Computed values

Crystal  Symmetry  Case  Method  Remark  E_surf [J/m²]
Sn₄Cu₄Ti₃  I4̄2m, tetragonal  (001) surface  r²SCAN  may be polar  1.4
In4PbBi3  I4/mcm  (213) surface  r2SCAN+rVV10  -  0.5
Ti3Te2O12  R-3  (10-14) surface  r²SCAN  -  0.9
Ga₂Mg₄N  I4₁/amd, tetragonal  (100) surface  r²SCAN  -  1.0
TlMg13Te7Se7  R3  (10-14) surface  r²SCAN  -  0.5
Mn5Sc3Ti4O16  P2/m  (011) surface  r²SCAN  -  1.2
Zr₂O  P3̄m1, trigonal  (011̄3) surface  r²SCAN  -  1.8
beta-CuPd  -  (210) surface  r²SCAN  -  1.8